Calculated properties

According to PW91, O<sub>8</sub>SnTi<sub>2</sub>Zr in Pmm2 (pressurized to 6 GPa) has a volume of 10.6 Å3/atom.